First-principles data

A H interstitial adjacent to substitutional F on the O site in monoclinic hafnium dioxide (space group P2_1/c) (on the O site with 3 Hf neighbours at a mean 2.08 Å, net spin 0 μB at charge 0 and 1 μB at charge -1) was studied in DD-r2SCAN + one-dimensional multiphonon theory with HSE06 coupling (remark: one charge is never the lowest (negative U); from an extrapolated curve; such values missed their lab check badly, and real capture can be far faster), where its direct multiphonon-emission cross section for conduction-band electron capture at 300 K, q = 0 equals 9.9e-15 cm².